Calculated properties

According to r2SCAN, fcc Cu Σ3(111)[1$\bar{1}$0] symmetrical tilt grain boundary with Nb solute (area per solute atom of 0.66 nm²) (remark: not checked against measurements) has an E$_{seg}$^FS (substitutional site in bulk Cu → most stable site on either fracture surface, negative = bound) of -0.05 eV.
According to r2SCAN+rVV10, a surface Si atom (bonded to N and 2 Si, and to F of the adsorbate; 1.7 Å below the adsorbate-free surface's top heavy atom) beside reacted SF6 (split into F4S (with no bond to the surface) and 2 × F (on Si)) on (NH$_2$ + H)/Si(100)-(2×1) (one pair per dimer, all NH$_2$ on one side of the row) (surface coverage 0.85 nm⁻²) (remark: other products may be lower) has a Si-N bond distance of 1.73 Å, a length of the Si–Si bond of 2.33 Å and a silicon–fluorine bond distance to the adsorbate of 1.62 Å.
According to r2SCAN+rVV10//rev-vdW-DF2, SiH$_3$SiHSiH$_3$ on the CH$_3$-modified TaSi$_2$(10$\bar{1}$2) slab (silicon termination, initial CH$_3$ surface density 7.9 per nm²) (slab cell with a surface area of 1.53 nm²) (remark: the same calculation in rev-vdW-DF2 missed its lab check on clean surfaces; the surface itself rearranges; the layer rearranges into a higher form than its reference, and a lower one may exist; an adsorbed state may be short-lived; an adsorbate has partly split; the layer has a lower arrangement that the search missed) has a change in adsorption energy relative to the clean surface (positive = weaker binding) of 1.49 eV.
At the LDA level, polar orthorhombic (Pca21) ZrO2 with uncompensated vacancies on 3.12% of the O sites ((001) film at -2% biaxial strain, Zr32O62 cell, uniform polarization reversal through the tetragonal structure) (remark: not checked against measurements) shows an energy barrier for polarization reversal of 38.6 meV per formula unit, a total energy change on polarization reversal with the dopant configuration frozen of 0.2 meV per formula unit and a P$_s$ along c (ΔP/2) of 63.6 μC cm⁻².
According to HSE06 on r2SCAN geometries, an O atom (bonded to 3 In and 2 Zn; 3.95 Å from the defect) at an O vacancy holding two H (charge 0; as two H on metals; the missing O was bonded to 1 In and 2 Zn; nearest metals Zn at 2.0 Å, In at 2.0 Å, Zn at 2.3 Å, In at 3.2 Å and Ga at 3.5 Å) in amorphous In-Ga-Zn-O (In:Ga:Zn = 3:1:2) (remark: such values missed their lab check; a learned potential made the glass; the sign means little, as η is near 1) has a C_Q(¹⁷O) of -2.48 MHz.
According to DD-PBE0 on HSE06 geometries, a substitutional Mg impurity at the Ga site neighboring a substitutional Si impurity at the Ga site (Mg$_\text{Ga}$–Si$_\text{Ga}$) in β-Ga$_2$O$_3$ (charge +1, spin 1/2, on the Ga site with 4 O at a mean 1.84 Å and the Ga site with 6 O at a mean 2.00 Å, about C1 symmetry, nucleus: Ga with 4 O at 1.83 to 1.87 Å, 4.36 Å from the atom with the most spin) (remark: the sign means little, as η is near 1) has a C$_Q$(⁶⁹Ga) of 17.1 MHz.
At the rev-vdW-DF2//r2SCAN+rVV10 level, O$_3$ on 1 ML H-capped Ge(110) (one H atop each top Ge) (coverage 0.74 per nm², reacted: split into O2 (on Ge) and O (on Ge), 1 O-O bond opened) (remark: not checked against measurements; other products may be lower) shows a ΔE$_{ads}$, reactive, from the gas phase (exothermic < 0) of -4.23 eV.
At the r2SCAN+rVV10 level, C$_2$H$_6$ on Ta-ended bare θ-TaN(0001) (molecular adsorption, coverage 1.12 nm⁻²) (remark: the surface is metastable, as it has a lower form) shows a shortest bond from adsorbate C to surface Ta of 2.73 Å, a shortest bond from adsorbate H to surface Ta of 2.29 Å, a largest change in C–H bond distance upon adsorption of 0.030 Å and a largest Δr(C–C) upon adsorption of -0.007 Å.
According to DD-PBE0 on HSE06 geometries, a substitutional Tc impurity at the Mg site (Tc$_\text{Mg}$) in cubic MgO (space group Fm$\bar{3}$m, No. 225) (charge +2, spin 3/2, about Oh symmetry, nucleus: Tc with 6 O at 2.02 Å, part of the defect and with the most spin) (remark: not checked against measurements) has an e²qQ/h of ⁹⁹Tc of 0.00 MHz.
At the RPBE//rev-vdW-DF2 level, the reaction SiI2* → SiI* + I* on Si-terminated hexagonal MoSi2(10-11) (remark: not checked against measurements; the surface itself rearranges) shows a ΔE$_r$ (each adsorbed species calculated separately) of -0.61 eV.
According to HSE06 on r2SCAN+rVV10 geometries, antipolar Pbca Hf$_{0.5}$Zr$_{0.5}$O$_2$ co-doped with 3.12% Y on the cation sublattice and 1.56% H on the anion sublattice (fully relaxed, single Zr$_{16}$Hf$_{15}$YO$_{63}$H SQS) (remark: not checked against measurements) has an energy above the polar orthorhombic phase (Pca2_1) of -7.6 meV per formula unit.
At the r2SCAN+rVV10 level, a shorted capacitor of wurtzite Al0.67Sc0.33N (0001) between Mo(110) electrodes (8 cation planes thick, ordered alloy with zigzag chains of the rarer cation, bcc Mo strained to fit the film, single domain, with Ti in place of the metal of the electrode's first plane at its top interface, polarized away from the top interface, at the interface that the polarization points away from) (remark: not checked against measurements) shows a N$_{contacts}$/A for Sc(film)–Ti(electrode) of 15.7 per nm², a d$_{min}$(Sc_film–Ti_electrode) of 2.72 Å and an average Sc–Ti contact length (Sc in the film, Ti in the electrode) of 3.26 Å.
According to r2SCAN on HSE06 geometries, a substitutional Ag impurity at the Zn site neighboring a substitutional F impurity at the O site (Ag$_\text{Zn}$–F$_\text{O}$) in wurtzite ZnO (charge +1, spin 1/2, about Cs symmetry, nucleus: O with 3 Zn at 1.98 to 1.99 Å and 1 Ag at 2.14 Å, 2.14 Å from the atom with the most spin) (remark: in a test radical the isotropic part was over 25% off the all-electron value) has an isotropic hyperfine interaction with the oxygen-17 nucleus of -58.7 MHz and an anisotropic part b of the ¹⁷O hyperfine interaction (A∥ = a$_{iso}$ + 2b) of -35.3 MHz.
According to harmonic transition-state theory on r2SCAN+rVV10//rev-vdW-DF2, the reaction cod* → cyclo[CCH2CH2CHCHCH2CH2CH]* + H* on Rh(100) (cod: 1,5-cyclooctadiene) (remark: the same calculation in rev-vdW-DF2 missed its lab check on barriers) has a log10 of the forward rate constant in s⁻¹ at 200 °C of 11.7, a log10 of the forward rate constant in s⁻¹ at 300 °C of 11.9, a log10 of the forward rate constant in s⁻¹ at 400 °C of 12.0, a log10 of the reverse reaction rate per site in s⁻¹ at unit coverages and 300 °C of 6.1 and a log10 of the reactive sticking coefficient at 300 °C of 0.0.
At the r2SCAN level, an In atom (bonded to 5 O at 2.00 to 2.29 Å) in In-Zn-O in the amorphous phase (In:Zn at. ratio 5:1) (no defects, quench #5) (remark: such values missed their lab check, which had only other elements; a learned potential made the glass) shows an indium-115 quadrupolar coupling C_Q of -312 MHz and an EFG asymmetry parameter η of 0.67.
According to PBEsol on HSE06 geometries, a substitutional Mg impurity at the B site neighboring a substitutional O impurity at the N site (Mg$_\text{B}$–O$_\text{N}$) in hexagonal BN (at the measured lattice, charge -1, spin 1/2, about Cs symmetry, nucleus: N with 3 B at 1.44 to 1.51 Å and 1 Mg at 2.29 Å, 1.51 Å from the atom with the most spin) (remark: the sign means little, as η is near 1) has a ¹⁴N nuclear quadrupole coupling constant of -0.56 MHz.
According to r2SCAN, monoclinic (P21/c) ZrO2 with Mg on 3.12% of the cation sites, compensating vacancies on 1.56% of the O sites and uncompensated vacancies on 3.12% of the O sites (stress-free, one quasi-random Zr31MgO61 cell) (remark: not checked against measurements) has a shortest cell edge in the pseudocubic setting of 5.157 Å, an intermediate edge length of the pseudocubic cell of 5.201 Å and a longest edge of the pseudocubic cell of 5.327 Å.
According to ωB97M-V//r2SCAN+rVV10, the reaction O-VO(OiPr)2* → O-VO(OH)(OiPr)* + MeCH=CH2 (alkene elimination; following O-H* + VO(OiPr)3 → O-VO(OiPr)2* + iPrOH; the grafted V is bonded to one O of the surface) on α-cristobalite SiO$_2$(101) terminated by 4.9 non-geminal single silanol groups per nm² (in-plane supercell area 1.63 nm²) (remark: not checked against measurements) has a reaction energy with products at infinite separation of 1.24 eV, a best-site reaction energy, products separated of 0.97 eV, a pre-desorption reaction energy (to adsorbed products) of 0.76 eV and a desorption energy of the volatile product of 0.47 eV.
At the HSE06 level, Ru on Zr's site in monoclinic ZrO2 (space group P21/c) (charge +1, spin 3/2, about C1 symmetry, nucleus: O with 1 Ru at 1.91 Å and 2 Zr at 2.26 to 2.27 Å, 1.91 Å from the atom with the most spin) shows an isotropic hyperfine interaction with the oxygen-17 nucleus of -5.69 MHz, an anisotropic part b of the ¹⁷O hyperfine interaction (A∥ = a$_{iso}$ + 2b) of 6.93 MHz, a ¹⁷O quadrupolar coupling constant C$_Q$ of -5.20 MHz, an EFG asymmetry parameter η of 0.13, an atomic spin population (Voronoi partitioning) of 0.218 electrons and a s-orbital spin population in the atom's PAW sphere of 0.003 electrons.
According to rev-vdW-DF2, the band of the symmetric Si-C stretch of CH3 bonded to Si (mixed with the Al-O stretch of O bonded to three Al and Si; one mode per cell) at the reacting site after the step SiMe3(NMe2) → SiMe3* + NMe2* on pristine (0001) facet of alpha-Al$_2$O$_3$ (1.4 nm² per periodic cell) (remark: such values missed their lab check in r2SCAN+rVV10; other bonds also changed, which the equation doesn't show; the product may have lower forms) has a harmonic wavenumber of 641 cm⁻¹.
At the rev-vdW-DF2 level, the elementary step cyclo[CCCH$_2$CH$_2$CCHCH$_2$CH$_2$]* → cyclo[CCCH$_2$CH$_2$CCCH$_2$CH$_2$]* + H* on the Ir(100) surface (remark: not checked against measurements) shows a ΔE$_r$ (each adsorbed species calculated separately) of -0.57 eV.
At the r2SCAN level, an O atom (bonded to 1 In and 2 Ga at 1.86 to 2.09 Å) (the higher in coupling of 2 such) in amorphous In-Ga oxide (In:Ga = 1:2) (defect-free, quenched sample 8) (remark: such values missed their lab check; a learned potential made the glass) shows a C_Q(¹⁷O) of 4.82 MHz and an EFG asymmetry parameter η of 0.62.
At the r2SCAN level, an O atom (bonded to 1 In and 2 Ga; 2.80 Å from the defect) at an O vacancy with one H 2.2 Å away (charge -1; as H on metal; the missing O was bonded to 2 In and 1 Zn; the metals nearest to the vacant site are Zn at 1.7 Å, In at 2.0 Å, In at 2.4 Å, Zn at 2.9 Å and Ga at 3.5 Å) in amorphous In-Ga-Zn oxide (In:Ga:Zn = 2:1:2) (remark: not checked against measurements; a learned potential made the glass; metals trap two of the electrons, and in HSE06 such forms are almost never as stable as charge +1; without the cell's charged background, about 0.2 eV higher per unit of positive charge; with the core hole its sign may differ) shows an O 1s BE shift (initial state only) vs. mean O BE of the defect-free film of 0.37 eV and an O 1s binding energy shift in the initial-state approximation, relative to the same atom without the defect of 0.08 eV.
At the r2SCAN level, a freestanding 3.03-nm-thick (111)-oriented thin film of cubic OsAl (space group Pm$\bar{3}$m, No. 221) (atomic layers: 35, termination: Al on both faces) (remark: this method missed its lab check on elements' work functions) shows a work function of 4.82 eV.